First-principles data

## chalcopyrite AgAlSe2 in I-42d, (110) surface
r²SCAN+rVV10 results
surface energy: 0.54 J/m²

## Ag3SbSe2S2 in C2, interstitial Cu
the study of a defect (r²SCAN+rVV10, against HSE06's band edges) results
defect's formation energy in mid-gap, under the growth that favours it: 0.68 eV
interstitial's formation energy in mid-gap, from its element: 0.16 eV

## C49 titanium disilicide, dilute limit of Rh doping
r²SCAN results
heat of solution of Rh: -0.75 eV
heat of solution of Rh at saturation: 0.91 eV
change of volume by one atom of Rh: 1.4 Å³

## rhombohedral La2Co7
r²SCAN results
net moment: 1.07 μB per atom
experimental value: La2Co7 (P63/mmc): saturation moment per atom 0.733 μB

## MgHgSn2P4 in I-4
HSE results
computed band gap: 1.30 eV

## LaCuGa3 in I4mm
r²SCAN results
shear modulus: 50 GPa
Young's modulus: 127 GPa

## Ba5SrLa2Fe4O15 in Cc, neutral oxygen vacancy
r²SCAN+U results
change of the net moment by a vacancy: 0.00 μB

## CoC2N4H2 in Pnnm
HSE results
computed least direct gap: 3.41 eV

## brannerite cadmium metavanadate
r²SCAN+rVV10 results
bulk modulus: 107 GPa

## Sr3AgSn3 in C2/m, neutral tin vacancy, Sn-rich
GGA-PBEsol results
defect formation energy: 1.72 eV

## TiIr7N16 in P1
r²SCAN results
net moment: 0.00 μB per atom

## MgCdZn2S4 in I-42m
HSE results
computed band gap: 3.26 eV